{"compound": "Mn1 Zn1 (110)", "space_group": "#221", "system": "6.2 Å thin film", "method": "DFT-PBEsol", "mean distance to the closest neighbouring atom [angstrom]": 2.545, "geometric slab thickness excluding atomic radii [angstrom]": 4.343, "shortest interatomic distance [angstrom]": 2.542}
{"compound": "Se4 Ti1 Zr1", "space_group": "#10", "system": "2D slab, 2L", "method": "PBE+D3(BJ)", "mean distance to the closest neighbouring atom [angstrom]": 2.587, "distance between the outermost atomic planes [angstrom]": 9.216, "mean layer spacing [angstrom]": 5.992}